{"formula": "vulcanite CuTe", "sg": "Pmmn", "xc": "LDA", "remark": "doubtful", "average DOS within approximately ±0.2 eV of the Fermi level [states/eV per atom]": 0.326}
{"formula": "FeCo2Ga intermetallic", "sg": "Fm-3m", "xc": "rSCAN", "average DOS within approximately ±0.2 eV of the Fermi level [states/eV per atom]": 0.379, "average Fermi velocity [10⁵ m/s]": 5.078, "spin polarization near the Fermi level [%]": -2.55, "largest local spin magnetic moment μ_spin [μB]": 2.919}